crystal; system; functional; remark; result
InGaZnO4 in the amorphous phase; O atom (bonded to 1 In, 1 Ga and 2 Zn at 1.84 to 2.42 Å), no defects, quench #8; LAK on r2SCAN geometries; "such values missed their lab check; a learned potential made the glass"; electric quadrupole coupling constant C_Q of the O-17 nucleus 3.50 MHz
α-quartz SiO2(0001) surface with 9.7 geminal OH groups per nm²; etch step (*O)2Si(OH)2 + H2O(g) + H2O(g) → (*O)Si(OH)3 + *OH + H2O(g) (H2O breaking the Si-O back bond, with a second H2O as the proton's relay), in-plane cell area of 1.44 nm²; RPBE//r2SCAN+rVV10; not checked against measurements; "energy of co-adsorption of both molecules prior to reaction (exothermic negative) -0.42 eV; ΔE (separated reactants → separated products) 1.34 eV; ΔE_r for the most favorable site identified (isolated reactants → isolated products) 0.50 eV; relative energy of the adsorbed product state (separated reactants = 0) 1.21 eV"
polar Pca2₁ phase of Hf0.5Zr0.5O2 with 6.25 cat.% Ti; (001) film, ε_xx = ε_yy = -2%, single SQS cell (Hf15Zr15Ti2O64); PBEsol; not checked against measurements; calculated VBM–CBM gap (counting any defect levels) 3.06 eV
the gas-phase reaction Zn(nPr)Cl → ZnHCl + propene; -; ωB97M(2)//PBE0-D3(BJ); not checked against measurements; heat of reaction at 298 K (ΔH, negative if exothermic) 101.7 kJ mol⁻¹
In-Zn-O in the amorphous phase (In:Zn at. ratio 1:5); O atom (bonded to 1 In and 2 Zn at 1.92 to 2.12 Å), no defects, quench #1; LAK on r2SCAN geometries; "such values missed their lab check; a learned potential made the glass"; electric quadrupole coupling constant C_Q of the O-17 nucleus 3.35 MHz
H atom transfer from adsorbed CH4 to the Al-terminated Al3Ta(110) surface, leaving CH3*; -; RPBE//rev-vdW-DF2; -; "activation barrier relative to the adsorbed reactant 1.83 eV; apparent activation barrier, referenced to the gas-phase reactant 1.88 eV"
N in place of one Ti atom 0.2 Å below the TiN(100) surface; N displaced from the lattice site after relaxation; rev-vdW-DF2; metastable, as the impurity lies over 1 eV lower away from the site; "vertical position of N above the clean surface's outermost atoms 0.04 angstrom; Δr(N) relative to the lattice site 1.24 angstrom; distance from the N atom to its nearest N neighbor 1.31 angstrom; atoms-in-molecules (AIM) charge of nitrogen -0.58 e; maximum host-atom displacement 0.50 angstrom"
gaseous B(O)Me; name: methyloxoboron; ωB97X-D3(BJ); -; "d(B–O) 1.206 angstrom; d(B–C) 1.538 angstrom; θ(C–B–O) 180 deg"
Ta at the (21-31) twin boundary in hcp Ru; Γ = 1/0.93 atoms/nm²; r2SCAN; "not checked against measurements; the host has moments that may be an artifact"; segregation energy to the free surface, referenced to a substitutional solute in bulk Ru, without solute migration to another surface site after cleavage (negative favours segregation) -0.37 eV
Cu2O(100) model of the Cu native oxide, with 5.6 bridging OH sites per nm²; "reaction RuCp2 → C10H9Ru* + H* (by C-H scission; RuCp2 = bis(cyclopentadienyl)ruthenium), in-plane cell area 1.43 nm², pressure of the gas 10 Pa"; transition-state theory on HSE06-D3(BJ)//r2SCAN+rVV10; "r2SCAN+rVV10 missed its lab check on sticking probabilities; a by-product's leaving isn't counted; a higher saddle may lie on the way; the product can fall back, so it assumes a further step that takes 1 s"; "log10 of net reaction events per site per second at 150 °C, disregarding competing reactions -10.4; log10 of net reaction events per site per second at 250 °C, disregarding competing reactions -8.3; log10 of net reaction events per site per second at 350 °C, disregarding competing reactions -6.8; log10 of net reaction events per site per second at 450 °C, disregarding competing reactions -6.3"
gaseous CH2FCF3; name: 1,1,1,2-tetrafluoroethane; r2SCAN-D4//ωB97X-D3(BJ); -; adiabatic ionization energy 11.56 eV
polar Pca2₁ orthorhombic ZrO2; (111)-oriented film under -1% epitaxial (biaxial) strain, coherent switching in which polar and spacer layers interchange; r2SCAN+rVV10; not checked against measurements; "activation barrier for ferroelectric switching 41.2 meV per formula unit; P_s = ΔP/2 along the c axis 56.0 μC cm⁻²; out-of-plane spontaneous polarization 33.1 μC cm⁻²"